{"compound": "the gas-phase dissociative ionization e⁻ + ZrO(OH) → Zr(OH) + O⁺ + 2 e⁻", "method": "CCSD(T)//ωB97X-D3(BJ)", "remark": "not checked against measurements", "thermochemical reaction threshold ΔE(0 K) [eV]": 21.15}